Computed values

Within LDA, Cu4Ga2ScZr(11-20) [P-6m2] (t_film = 6.2 Å) is found to have a density of states within about 0.2 eV of the Fermi energy of 0.713 states/eV per atom.